compound & space group & functional & theoretical band gap [eV] \\
\hline
GaAsO$_4$ & P$\bar{4}$2$_1$m, No. 113 & HSE06 & 2.74 \\